Calculated properties

AuBa2Zn3 (space group Fmmm), cadmium dopant on a gold site, sublattice concentration 1/4 by r2SCAN meta-GGA => substitution energy 1.0 eV
antimony tritelluride (space group Fdd2), cadmium dopant on an antimony site, sublattice concentration 1/12 by r²SCAN-L (remark: doubtful: it includes the strain energy of another functional's geometry) => substitution energy -0.6 eV
Al2BInN4 (space group P-42m), scandium dopant on an indium site, sublattice concentration 1/8 by DFT-LDA (remark: doubtful: it includes the strain energy of another functional's geometry) => substitution energy -3.2 eV
Pt5NiAs (space group Pmmm), Ge substituting for As, 1 in 4 by PET-OMat-S (machine-learned potential) => substitution energy -0.4 eV
TaB (space group Cmcm), Ag substituting for Ta, 1 in 14 by DFT (PBEsol) => substitution energy 4.3 eV
As5Nb4Rh5 (space group I-4), sulfur dopant on an arsenic site (8-fold site), sublattice concentration 1/15 by r2SCAN meta-GGA => substitution energy 0.6 eV
CuPdPtSn (space group I-4m2), gold dopant on a platinum site, sublattice concentration 1/8 by HSE06 hybrid DFT => substitution energy 1.1 eV
TaW7 (space group P-4m2), titanium dopant on a tantalum site, sublattice concentration 1/4 by r2SCAN meta-GGA => substitution energy 0.0 eV
copper zinc tin selenide (space group I-42m), gold dopant on a copper site, sublattice concentration 1/8 by DFT-LDA (remark: doubtful: it includes the strain energy of another functional's geometry) => substitution energy 0.9 eV
Cd7S3Se2Te2 (space group Imm2), Sb substituting for Te, 1 in 4 by SevenNet-0 (machine-learned potential) => substitution energy 0.9 eV
PtN2 (space group Pa-3), Zn substituting for N, 1 in 16 by DFT (PBEsol) => substitution energy 5.1 eV
Y3Ag3SnSe8 (space group R-3m), Pt substituting for Ag, 1 in 6 by r2SCAN meta-GGA => substitution energy 1.1 eV
InGa5Al2N8 (space group C222), P substituting for N (next to 1 Al, 2 Ga and 1 In), 1 in 16 by DFT-LDA (remark: doubtful: it includes the strain energy of another functional's geometry) => substitution energy 3.2 eV
zinc blende gallium mononitride, bromine dopant on a nitrogen site, sublattice concentration 1/16 by WC (remark: doubtful: it includes the strain energy of another functional's geometry) => substitution energy 4.4 eV
NbAs (space group I41md), Mn substituting for As, 1 in 18 by DFT (PBEsol) (remark: doubtful) => substitution energy 4.3 eV
ordered Sn0.3Ge0.6Si0.1 (space group Cm), antimony dopant on a germanium site (site 2 of 6), sublattice concentration 1/18 by r2SCAN meta-GGA => substitution energy 0.7 eV